GaScN2 [I41/amd] by MACE-MPA-0 (machine-learned potential) → formation energy from the elements -0.96 eV per atom
AgSr2O6I [Fm-3m] by r²SCAN (remark: doubtful: it includes the strain energy of another functional's geometry) → formation energy from the elements -1.65 eV per atom
RuLaBa2O6 [P-1] by MACE-MPA-0 (machine-learned potential) → formation energy from the elements -2.52 eV per atom
Sc2InAlN4 [P4/mmm] by GGA-PBE → formation energy from the elements -1.04 eV per atom
PbSnSSe [P3m1] by revTPSS → formation energy from the elements -0.45 eV per atom
SnSiO4 [P21] by GGA-PBE → formation energy from the elements -2.05 eV per atom
GaBP2 [R3m] by revTPSS (remark: doubtful: it includes the strain energy of another functional's geometry) → formation energy from the elements -0.11 eV per atom
Al8Co4Ti [I4/mmm] by PW91 → formation energy from the elements -0.48 eV per atom
Zr2HfN3 [Immm] by GGA-PBE (remark: doubtful: it includes the strain energy of another functional's geometry) → formation energy from the elements -1.77 eV per atom
SnPdAg2 [P4/nmm] by GGA-PBEsol → formation energy from the elements -0.21 eV per atom
Al5In3P2As2Sb4 [Cm] by GGA-PBEsol → formation energy from the elements -0.19 eV per atom
AlTiO3 [R3c] by LDA → formation energy from the elements -3.26 eV per atom
ZrTi3O8 [Cmmm] by PW91 (remark: doubtful: it includes the strain energy of another functional's geometry) → formation energy from the elements -3.13 eV per atom
Pb3SSe2 [C2/m] by AM05 (remark: doubtful: it includes the strain energy of another functional's geometry) → formation energy from the elements -0.53 eV per atom
Sn3Ge3Si6N16 [P1] by PET-OMat-S+D3(BJ) (machine-learned potential) → formation energy from the elements -0.59 eV per atom
FeTe (iron monotelluride) [P63/mmc] by GGA-PBEsol → formation energy from the elements -0.01 eV per atom
PdPt3Ni2Si3 [Amm2] by r²SCAN (remark: doubtful: it includes the strain energy of another functional's geometry) → formation energy from the elements -0.57 eV per atom
Li4SiCS6 [C2] by GGA-PBE → formation energy from the elements -0.81 eV per atom
ScB7P8 [Pmm2] by r2SCAN+D3(BJ) → formation energy from the elements 0.06 eV per atom
HgZn3Te4 [P3m1] by PBE+D3 → formation energy from the elements -0.34 eV per atom
Al2GaInN4 [P3m1] by LDA (remark: doubtful: it includes the strain energy of another functional's geometry) → formation energy from the elements -1.05 eV per atom
HfSnO4 [Pnc2] by GGA-PBE (remark: doubtful: it includes the strain energy of another functional's geometry) → formation energy from the elements -2.61 eV per atom
Bi2Sr4PN [Amm2] by r2SCAN+D3(BJ) → formation energy from the elements -0.86 eV per atom
HgS (mercury(II) sulfide) [Cmcm] by GGA-PBEsol (remark: doubtful: it includes the strain energy of another functional's geometry) → formation energy from the elements 0.00 eV per atom [experimental value: HgS (cinnabar, P3121): formation enthalpy -58.155 kJ/mol (298.15 K)]
ZnO (zinc monoxide) [F-43m] by r²SCAN (remark: doubtful: it includes the strain energy of another functional's geometry) → formation energy from the elements -1.65 eV per atom [experimental value: ZnO (wurtzite, P63mc): formation enthalpy -350.5 kJ/mol (298.15 K)]
La2AlLuO6 [Pm] by vdW-DF-C09 (remark: doubtful: it includes the strain energy of another functional's geometry) → formation energy from the elements -3.49 eV per atom
InBN2 [P-6m2] by rev-vdW-DF2 → formation energy from the elements 1.08 eV per atom
SnGeSi2O8 [Pm] by GGA-PBEsol → formation energy from the elements -2.16 eV per atom
Ga6ScYN8 [C2/m] by GGA-PBEsol → formation energy from the elements -0.52 eV per atom
TiHf2N3 [P2/m] by PW91 → formation energy from the elements -1.95 eV per atom
TaErO2S2 [R-3m] by SevenNet-0 (machine-learned potential) → formation energy from the elements -1.93 eV per atom
NaCsClI [R3m] by GGA-PBE → formation energy from the elements -1.65 eV per atom